DFT results

Calculations on Hg4STe3 (space group R3m) with Stillinger-Weber (force field) yield an arithmetic mean of the Voigt and Reuss shear moduli of 15.88 GPa, a modulus of elasticity (Hill average) of 42.87 GPa, an elastic constant C11 of 71.10 GPa, an elastic constant C12 of 37.59 GPa, an elastic constant C13 of 34.13 GPa and an elastic constant C33 of 73.29 GPa. With HSE06, we obtain for YPb2BiO6 (space group C2/m, No. 12) a calculated band gap of 2.64 eV. With HSE06, we obtain for Ba2Cu2CoO2S2 (space group I4/mmm, No. 139) (at a pressure of 12 GPa) a calculated band gap of 0.00 eV. Calculations on BeMg3Te4 (space group P-43m) with r2SCAN+D3(BJ)-ATM yield a highest phonon frequency at q = 0 for the cell used in the calculation of 399.7 cm-1. Calculations on CuIn2AsSe2 (space group I-4m2, No. 119) ((001) biaxial strain, ε = -3%) with r²SCAN yield a volume of 25.3 Å³ per atom. Calculations on SnHf2SiO8 (space group C2/m) with PBEsol yield a m_h* (harmonic average over directions) of 1.957 m_e, an arithmetic mean of the Voigt and Reuss shear moduli of 112.6 GPa, a modulus of elasticity (Hill average) of 288.2 GPa, an isotropic Poisson ratio (VRH) of 0.280 and an isotropic aggregate V_P of 6.861 km s⁻¹. With HSE06, we obtain for CrTiSi3C5 (space group P3m1, No. 156) ((0001) biaxial strain, ε = +0.5%) a maximum spin magnetic moment on a single atom of 2.116 μ_B, an E_strain of 0.789 meV atom⁻¹ and an average in-plane stress (σ_xx + σ_yy)/2 (tensile > 0) of 2.291 GPa. Calculations on HfPdGa (space group P-6m2, No. 187) with SCAN+rVV10 yield an E_form of -0.79 eV atom⁻¹.